Formula & System & Functional & Remark & Result \\
\hline
one excess W atom in hydrogenated a-SiCN at 21 at.% H & Fermi level at the middle of the band gap & PBEsol on r2SCAN geometries & not checked against measurements; the glass is a bond-switching model; no lower charge was tried; the guest binds to a flaw of the glass in some cells & most stable charge state 0.00 e \\
amorphous 2:1:2 indium-gallium-zinc oxide & O atom (bonded to 2 In and 1 Zn; to 3 In and 1 Zn without the defect; 1.78 Å from the defect) at interstitial H (charge +1; as a hydroxyl; nearest metals Zn at 2.5 Å, In at 2.7 Å, Zn at 2.7 Å, In at 2.8 Å and In at 3.5 Å) & r2SCAN meta-GGA & such values missed their lab check; a learned potential made the glass; includes a lasting rearrangement of the glass & quadrupole coupling C_Q of ¹⁷O -3.40 MHz; field-gradient asymmetry η 0.88 \\